DFT results

InAl7N8 [Cm], Ba on In's site, an ordered alloy, with chemical potentials relative to the elements of -2.6 eV for Ba and 0 eV for In
functional: r2SCAN with HSE06 band edges + a polaron self-interaction correction
remark: not converged with the cell's size; not checked against measurements
formation energy in the 0 charge state with the Fermi level at the valence band maximum: 6.83 eV

rhombohedral Bi2Se3 [R-3m], interstitial Pd, in the growth that favours it most, with chemical potentials relative to the elements of -0.36 eV for Pd
functional: r2SCAN+rVV10 with HSE06 band edges
remark: a lower state may be missing; not checked against measurements
formation energy in the +3 charge state with the Fermi level at the valence band maximum: 0.27 eV
formation energy in the +2 charge state with the Fermi level at the valence band maximum: 0.27 eV
formation energy in the +1 charge state with the Fermi level at the valence band maximum: 0.50 eV
formation energy in the 0 charge state with the Fermi level at the valence band maximum: 0.95 eV
defect formation enthalpy with the Fermi energy at midgap: 0.90 eV

alpha-quartz GeO2 [P3121], Gd on Ge's site, in the growth that favours it most, with chemical potentials relative to the elements of -8.48 eV for Gd and -3.08 eV for Ge
functional: r2SCAN with HSE06 band edges
remark: not converged with the cell's size; an unsure finite-size correction; the guest's 4f shell is frozen; not checked against measurements
formation energy in the +3 charge state with the Fermi level at the valence band maximum: -0.02 eV

wurtzite BeO, interstitial iron atom (Fe<sub>i</sub>), optimal growth conditions for doping, Fe at 0 eV on a chemical-potential scale where the pure element is 0
functional: r2SCAN with HSE06 band edges
remark: a lower state may be missing; an unsure finite-size correction; the guest may have taken a host atom's site; not checked against measurements
formation energy in the +3 charge state with the Fermi level at the valence band maximum: -1.90 eV

Al<sub>2</sub>SbAs [P-4m2], aluminum-site boron (B<sub>Al</sub>), ordered alloy, under the most favorable growth conditions for the defect, Δμ_B = -0.12 eV and Δμ_Al = -0.48 eV relative to the elemental phases
functional: r2SCAN+rVV10 with HSE06 band edges
remark: not checked against measurements
formation energy in the 0 charge state with the Fermi level at the valence band maximum: 1.78 eV
defect formation enthalpy with the Fermi energy at midgap: 1.78 eV

1T-HfS<sub>2</sub>, hafnium-site molybdenum (Mo<sub>Hf</sub>), at the chemical-potential limit giving the lowest formation energy, Δμ(Mo) = -2.67 eV, Δμ(Hf) = -5.1 eV (elemental references)
functional: r2SCAN+rVV10 with HSE06 band edges
remark: not checked against measurements
formation energy in the +2 charge state with the Fermi level at the valence band maximum: 0.88 eV
formation energy in the +1 charge state with the Fermi level at the valence band maximum: 1.16 eV
formation energy in the 0 charge state with the Fermi level at the valence band maximum: 1.59 eV

AlInP<sub>2</sub> [P-4m2], indium-site cobalt (Co<sub>In</sub>), at the chemical-potential limit giving the lowest formation energy, Δμ(Co) = -0.38 eV, Δμ(In) = -0.1 eV (elemental references)
functional: r2SCAN with HSE06 band edges
remark: the defect may not keep this charge in a larger cell; an unsure finite-size correction; not checked against measurements
formation energy in the -3 charge state with the Fermi level at the valence band maximum: 7.91 eV

Dy2O3 [Ia-3], Au dopant on a Dy site, on the 24d site with 6 O neighbours at a mean 2.28 Å, in the growth that favours it most, with chemical potentials relative to the elements of 0 eV for Au and -7.83 eV for Dy
functional: r2SCAN with HSE06 band edges
remark: the guest's 4f shell is frozen; not checked against measurements
formation energy in the +2 charge state with the Fermi level at the valence band maximum: -0.07 eV
formation energy in the 0 charge state with the Fermi level at the valence band maximum: 2.35 eV
formation energy in the -1 charge state with the Fermi level at the valence band maximum: 5.27 eV
formation energy in the -2 charge state with the Fermi level at the valence band maximum: 7.84 eV
formation energy in the -3 charge state with the Fermi level at the valence band maximum: 13.32 eV
defect formation enthalpy with the Fermi energy at midgap: 2.35 eV

orthorhombic ZrPbO<sub>3</sub>, zirconium-site ruthenium (Ru<sub>Zr</sub>), Δμ<sub>i</sub> = 0 for all elements, relative to the elemental phases
functional: HSE
remark: a hybrid suits this metal reservoir poorly; not checked against measurements
formation energy in the -1 charge state with the Fermi level at the valence band maximum: 10.06 eV
formation energy in the -2 charge state with the Fermi level at the valence band maximum: 12.72 eV
formation energy in the -4 charge state with the Fermi level at the valence band maximum: 19.48 eV

zinc-blende GeSi [F-43m], Ca on Ge's site, with the pure elements as reservoirs
functional: HSE
remark: not converged with the cell's size; not checked against measurements
formation energy in the +1 charge state with the Fermi level at the valence band maximum: 3.10 eV

Zn<sub>3</sub>MgSe<sub>4</sub> [P-43m], zinc-site calcium (Ca<sub>Zn</sub>), ordered alloy, under the most favorable growth conditions for the defect, Δμ_Ca = -2.92 eV and Δμ_Zn = 0 eV relative to the elemental phases
functional: r2SCAN with HSE06 band edges
remark: not converged with the cell's size; not checked against measurements
formation energy in the 0 charge state with the Fermi level at the valence band maximum: 1.11 eV
defect formation enthalpy with the Fermi energy at midgap: 1.11 eV

CaF<sub>2</sub> [Fm-3m], interstitial chromium atom (Cr<sub>i</sub>), Δμ<sub>i</sub> = 0 for all elements, relative to the elemental phases
functional: HSE
remark: a lower state may be missing; a hybrid suits this metal reservoir poorly; not checked against measurements
formation energy in the -3 charge state with the Fermi level at the valence band maximum: 32.62 eV
formation energy in the -4 charge state with the Fermi level at the valence band maximum: 42.04 eV

α-Ga<sub>2</sub>O<sub>3</sub> [R-3c], interstitial platinum atom (Pt<sub>i</sub>), optimal growth conditions for doping, Pt at 0 eV on a chemical-potential scale where the pure element is 0
functional: r2SCAN with HSE06 band edges
remark: a lower state may be missing; not checked against measurements
formation energy in the +2 charge state with the Fermi level at the valence band maximum: 1.02 eV
formation energy in the +1 charge state with the Fermi level at the valence band maximum: 4.57 eV
formation energy in the 0 charge state with the Fermi level at the valence band maximum: 7.66 eV
formation energy in the -1 charge state with the Fermi level at the valence band maximum: 12.77 eV
formation energy in the -2 charge state with the Fermi level at the valence band maximum: 17.43 eV

stibnite (Sb<sub>2</sub>S<sub>3</sub>), antimony-site erbium (Er<sub>Sb</sub>), Wyckoff position 4c, coordinated by 5 S at an average distance of 2.70 Å, most favourable growth conditions, Δμ_Er = -5.13 eV and Δμ_Sb = 0 eV relative to the elemental phases
functional: r2SCAN+rVV10 with HSE06 band edges
remark: a lower state may be missing; the guest's 4f shell is frozen; not checked against measurements
formation energy in the +2 charge state with the Fermi level at the valence band maximum: -0.41 eV
formation energy in the 0 charge state with the Fermi level at the valence band maximum: 0.34 eV
formation energy in the -2 charge state with the Fermi level at the valence band maximum: 3.23 eV
defect formation enthalpy with the Fermi energy at midgap: 0.34 eV

Al<sub>7</sub>ScN<sub>8</sub> [Cm], scandium-site lithium (Li<sub>Sc</sub>), ordered alloy, under the most favorable growth conditions for the defect, Δμ_Li = -0.56 eV and Δμ_Sc = -3.33 eV relative to the elemental phases
functional: r2SCAN with HSE06 band edges + a polaron self-interaction correction
remark: the host itself is unstable; the chemical potentials are unsure; not checked against measurements
formation energy in the -1 charge state with the Fermi level at the valence band maximum: 4.51 eV

luzonite AlGa<sub>3</sub>As<sub>4</sub>, aluminum-site manganese (Mn<sub>Al</sub>), ordered alloy, under the most favorable growth conditions for the defect, Δμ_Mn = -1.03 eV and Δμ_Al = -1.25 eV relative to the elemental phases
functional: r2SCAN with HSE06 band edges
remark: not converged with the cell's size; not checked against measurements
formation energy in the 0 charge state with the Fermi level at the valence band maximum: 1.19 eV